{"formula": "BaMgO2(100) surface", "sg": "P4/nmm, No. 129", "case": "d_slab = 7.8 Å", "xc": "HSE06", "average nearest-neighbor distance ⟨dNN⟩ [Å]": 2.146, "slab thickness d between the centres of the outermost atoms [Å]": 6.020, "closest atom–atom distance [Å]": 1.994}
{"formula": "HfPdCu(110) surface", "sg": "I4mm, No. 107", "case": "d_slab = 9.5 Å", "xc": "r2SCAN", "average nearest-neighbor distance ⟨dNN⟩ [Å]": 2.672, "slab thickness d between the centres of the outermost atoms [Å]": 7.181, "closest atom–atom distance [Å]": 2.627}
{"formula": "tin ditelluride (SnTe2)", "sg": "Pa-3, No. 205", "case": "(110) face, d_slab = 7.9 Å", "xc": "PBEsol", "average nearest-neighbor distance ⟨dNN⟩ [Å]": 2.842, "slab thickness d between the centres of the outermost atoms [Å]": 6.488, "closest atom–atom distance [Å]": 2.732}
{"formula": "Cd2HgTe3", "sg": "Pmn21", "case": "(010) surface, 13.8 Å film", "xc": "HSE06", "average nearest-neighbor distance ⟨dNN⟩ [Å]": 2.800, "slab thickness d between the centres of the outermost atoms [Å]": 12.01, "closest atom–atom distance [Å]": 2.774}
{"formula": "Lu2ZrO5", "case": "slab cut parallel to the (001) plane, film thickness ~11 Å, plane indexed on the ordered lattice, Y replacing the outermost Lu atoms", "xc": "PBEsol", "average nearest-neighbor distance ⟨dNN⟩ [Å]": 2.070, "distance between the outermost atomic planes [Å]": 8.849, "minimum distance d_min from a substitution site to any atom in the rest of the slab [Å]": 2.029}
{"formula": "Hf2Ti3Ge4", "sg": "P21/c", "case": "(010) surface, 6.8 Å film", "xc": "r2SCAN", "average nearest-neighbor distance ⟨dNN⟩ [Å]": 2.602, "slab thickness d between the centres of the outermost atoms [Å]": 5.628, "closest atom–atom distance [Å]": 2.558}
{"formula": "La3RhAl3Ge2(10-10) surface", "sg": "P-62m, No. 189", "case": "d_slab = 12.5 Å", "xc": "r2SCAN", "average nearest-neighbor distance ⟨dNN⟩ [Å]": 2.790, "slab thickness d between the centres of the outermost atoms [Å]": 11.36, "closest atom–atom distance [Å]": 2.674}
{"formula": "tetragonal hafnium oxide(100) surface", "case": "d_slab = 7.1 Å", "xc": "r2SCAN", "remark": "doubtful: the cells may differ in a second way, such as a distortion that only some of them made, so their differences needn't come from the stated change", "average nearest-neighbor distance ⟨dNN⟩ [Å]": 2.004, "slab thickness d between the centres of the outermost atoms [Å]": 5.618, "closest atom–atom distance [Å]": 1.990}